A Zn atom (bonded to 5 O; 3.61 Å from the defect) at an O vacancy holding one H (charge +1; as H on metal; the missing O was bonded to 2 In, 1 Ga and 1 Zn; nearest metals Ga at 1.8 Å, In at 2.2 Å, In at 2.6 Å, Zn at 3.6 Å and Zn at 3.7 Å) in low-density a-InGaZnO₄ (ρ = 5.53 g/cm³) was studied in r2SCAN (remark: such values missed their lab check; a learned potential made the glass; includes a lasting rearrangement of the glass), where its quadrupole coupling C_Q of ⁶⁷Zn equals -18.1 MHz and its field-gradient asymmetry η equals 0.40.

A Zn atom (bonded to 4 O at 1.89 to 2.45 Å) in amorphous Ga-Zn mixed oxide with a molar Ga-to-Zn ratio of 1:2 (quenched sample no. 1, free of defects) was studied in LAK on r2SCAN geometries (remark: such values missed their lab check; a learned potential made the glass), where its quadrupole coupling C_Q of ⁶⁷Zn equals 37.5 MHz.